| crystal | symmetry | method | remark | heat of formation [eV/atom] |
|---|---|---|---|---|
| SrYPb6 | Fm-3m, no. 225 | SCAN | - | -0.46 |
| LaTl5Te4 | C2/m, no. 12 | DFT (LDA) | doubtful: it includes the strain energy of another functional's geometry | -0.47 |
| PuOs2Si2 | I4/mmm | DFT (PBEsol) | - | -0.61 |
| Y2Mo2Ge2C | C2/m | DFT (r2SCAN) | - | -0.67 |
| Zr2TiRh3 | Immm, no. 71 | hybrid DFT (HSE06) | doubtful: it includes the strain energy of another functional's geometry | -1.03 |
| Sc3PtGa5 | P-62m, no. 189 | DFT (PBEsol) | - | -0.84 |
| Ta3Ir | Pm-3n, no. 223 | DFT (r2SCAN) | - | -0.54 |
| La4CoBiSb | Amm2, no. 38 | BEEF-vdW | - | -0.64 |
| ordered Ba0.25Sr0.75S | P4/mmm, no. 123 | PET-MAD-S 1.6+D3(BJ) (machine-learned potential) | - | -2.56 |
| K2SbBr5 | C2, no. 5 | PET-OMAD-S (machine-learned potential) | - | -1.28 |
| CaNi3PdGa6 | Amm2, no. 38 | DFT (PBEsol) | - | -0.49 |
| AgSb2Te4 | R-3m, no. 166 | r²SCAN+D3(BJ) | - | -0.11 |
| In6GaP3As4 | R3m | r²SCAN+D3(BJ) | - | -0.37 |
| Pd5Ag7 | C2/m, no. 12 | SevenNet-0 (machine-learned potential) | - | -0.04 |
| La3PdPtGe2 | C2/c, no. 15 | DFT (r2SCAN) | - | -1.01 |
| Ca2NbN3 | C2/c, no. 15 | DFT (LDA) | - | -1.76 |